DFT results

OFR2 predicts that Au2 Cu1 Pd1 Pt2 Ti2 in P4̄m2 (superlattice, 2/2 stacking) (remark: doubtful: it includes the strain energy of another functional's geometry) has a formation energy of -0.6 eV atom⁻¹.

r²SCAN gives CaYSeS in P4mm (2 + 2 superlattice) a volume of 23 Å3/atom.

v2-sregTM gives the Ag-Sn compound Ag₃Sn in Imm2 a reflectivity R(λ = 589 nm) of 76.44 %, a n at 589 nm of 1.624, an extinction coefficient at 589 nm of 4.549, a n at 193 nm of 0.917 and an extinction coefficient at 193 nm of 1.539.

PET-OMat-S (machine-learned potential) predicts that Co1 Hf2 Ir1 Ni2 Si6 in R3m (superlattice, 2/2 stacking) has a volume of 15 Å3/atom.

GGA-PBEsol predicts that cubic AlN in F4̄3m has a polycrystalline shear modulus in the Voigt-Reuss-Hill approximation of 119.5 GPa, a polycrystalline Young's modulus (Hill) of 299.5 GPa, an elastic constant C11 of 287.9 GPa, an elastic constant C12 of 158.9 GPa, an elastic constant C44 of 180.5 GPa and a VRH Poisson's ratio of 0.253. When AlN (P63mc) is measured, the shear modulus is 127 GPa (typical polycrystalline ceramic, density 3.23 g/cm3), the Young's modulus is 345 GPa (bulk value) and the Poisson's ratio is 0.25 (ceramic, hot-pressed).

HSEsol predicts that marcasite-type RuN₂ has a volume of 9 Å3/atom.

DFT-LDA predicts that hcp Ag has a B0 of 131 GPa. Measurements on Ag (Fm-3m) find a bulk modulus of 100 GPa (approximate value).

r2SCAN+rVV10 predicts that ordered GeSe₀.₅Te₀.₅ in Pm has a formation energy of -0.1 eV atom⁻¹.

BEEF-vdW predicts that the La-Ta-Fe-Sn compound LaTaFeSn₂ in Cmme (superlattice, 1/1 stacking) has a density of states within about 0.4 eV of the Fermi energy of 0.724 states/eV per atom, a degree of spin polarisation around EF of -5.63 % and a largest on-site spin moment of 2.608 μ_B.

r²SCAN predicts that Zn₂C (zinc carbide) in Fm3̄m has a longitudinal acoustic velocity (polycrystalline average) of 6.105 km s⁻¹, a polycrystalline transverse sound velocity of 3.485 km s⁻¹ and an elastic Debye temperature θD of 512.8 K.

HSE predicts that a sheet of SnZnS2 (two layers, parallel, S over a hollow) (remark: doubtful) has a work function φ of 3.2 eV.

rev-vdW-DF2 predicts that NbVTe₄ (niobium vanadium telluride) in P3̄m1 (superlattice, 1/1 stacking) has a computed VBM–CBM gap of 0.0 eV.